La$_{3}$FeAlS$_{7}$ (P6$_{3}$, no. 173) by DFT (r2SCAN) -> magnetic moment per atom 0.00 Bohr magnetons per atom
Sc$_{3}$MgZr$_{2}$ (P4/mmm, no. 123) by DFT (r2SCAN) -> magnetic moment per atom 0.00 Bohr magnetons per atom
La$_{4}$AgTe$_{2}$Se (P2/m, no. 10) by r2SCAN+rVV10 -> magnetic moment per atom 0.06 Bohr magnetons per atom
BaRhNpS3 (P21/m) by DFT (r2SCAN) -> magnetic moment per atom 0.56 Bohr magnetons per atom
MnNiCu$_{2}$ (I-4m2, no. 119) by DFT (r2SCAN) -> magnetic moment per atom 1.09 Bohr magnetons per atom
Li$_{2}$PaI$_{6}$ (P-31c, no. 163) by r2SCAN+rVV10 -> magnetic moment per atom 0.00 Bohr magnetons per atom
EuGa2 (Imma) by DFT (r2SCAN) -> magnetic moment per atom 2.36 Bohr magnetons per atom
Ag$_{2}$CoBr$_{4}$ (I-42m, no. 121) by r2SCAN+U+rVV10 -> magnetic moment per atom 0.00 Bohr magnetons per atom
nickel ultraphosphate (P-1, no. 2) by r2SCAN+U -> magnetic moment per atom 0.12 Bohr magnetons per atom
Rb$_{3}$La$_{3}$NpO$_{8}$ (R-3m, no. 166) by r2SCAN+U -> magnetic moment per atom 0.20 Bohr magnetons per atom
C18H26N2O20Yb2 (P-1) by r2SCAN+rVV10 -> magnetic moment per atom 0.01 Bohr magnetons per atom
Ba2Cu2USe6 (C2/m) by r2SCAN+rVV10 -> magnetic moment per atom 0.00 Bohr magnetons per atom
Ni$_{8}$Rh$_{6}$Pt (P-1, no. 2) by DFT (r2SCAN) -> magnetic moment per atom 0.86 Bohr magnetons per atom
La5Ag2Zn (I4/mcm) by DFT (r2SCAN) -> magnetic moment per atom 0.07 Bohr magnetons per atom
Mn$_{8}$N (P4$_{2}$/mnm, no. 136) by DFT (r2SCAN) -> magnetic moment per atom 0.00 Bohr magnetons per atom
Pd4Pt3Ag (C2/m) by DFT (r2SCAN) -> magnetic moment per atom 0.31 Bohr magnetons per atom
AgCuO$_{2}$ (Pmmm, no. 47) by DFT (r2SCAN) -> magnetic moment per atom 0.04 Bohr magnetons per atom
Mn3AlC2 (P63/mmc) by DFT (r2SCAN) -> magnetic moment per atom 0.00 Bohr magnetons per atom
C$_{12}$H$_{32}$CuF$_{2}$N$_{4}$O$_{4}$ (P-1, no. 2) by r2SCAN+rVV10 -> magnetic moment per atom 0.02 Bohr magnetons per atom
V$_{2}$CrRh (P4/mmm, no. 123) by DFT (r2SCAN) -> magnetic moment per atom 0.27 Bohr magnetons per atom
C$_{12}$H$_{15}$CuN$_{3}$O$_{5}$ (P-1, no. 2) by r2SCAN+rVV10 -> magnetic moment per atom 0.00 Bohr magnetons per atom
FeTiRuO$_{6}$ (P-31c, no. 163) by r2SCAN+U -> magnetic moment per atom 0.22 Bohr magnetons per atom
FeCo$_{5}$Ga$_{4}$ (P4/mmm, no. 123) by DFT (r2SCAN) -> magnetic moment per atom 0.50 Bohr magnetons per atom
Y$_{12}$Ni$_{5}$Al (Immm, no. 71) by DFT (r2SCAN) -> magnetic moment per atom 0.00 Bohr magnetons per atom